TaPd$_{5}$Al (space group P4/mmm, #123), neutral V$_{Pd}$ defect (12-fold site), supercell size: 28 atoms, reference: pure elements by PET-MAD-S 1.6 (machine-learned potential) → E$_{f}$ 2.1 eV